Calculated properties

r²SCAN with HSE06 band edges run on barium magnesium carbonate [R3̄], K_{Ba} center (remark: further charges may be stable) finished: number of unpaired electrons in the 0 charge state = 1, number of unpaired electrons in the -1 charge state = 0.00